DFT results

Compound & Case & Method & Remark & Indium-115 quadrupolar coupling C_Q [MHz] \\
\hline
reduced-density amorphous InGaZnO$_4$ (ρ = 5.24 g cm⁻³) & In atom (bonded to 5 O; 3.41 Å from the defect) at interstitial H (charge -1; as H on metal; nearest metals Ga at 1.6 Å, In at 2.7 Å, Ga at 2.7 Å, Ga at 2.9 Å and Zn at 2.9 Å) & LAK on r2SCAN geometries & such values missed their lab check, which had only other elements; a learned potential made the glass; usually not the lowest form at this charge & 239 \\